First-principles data

## amorphous HfO2 with 6.7 OH/nm², reaction ZnEt2 → ZnEt* + Et* (ZnEt2 = diethylzinc), 1.19 nm² of surface per supercell
r2SCAN+rVV10 results
remark: not checked against measurements; one patch of a glass that a learned potential made
reaction energy from the separated reactants to the adsorbed products, with the surface annealed: -0.72 eV

## bare W(110) surface, tris(tert-butoxy)(hydroxy)silane adsorbed on a full inhibitor layer of aniline (bound by aniline → C6H6N* + ½ H2; 2.7 per nm²), less one molecule per cell,, 1.48 nm² of surface per supercell
optB88-vdW//r2SCAN+rVV10 results
remark: not checked against measurements
molecular adsorption energy, E(surface + molecule) − E(surface) − E(molecule): -1.70 eV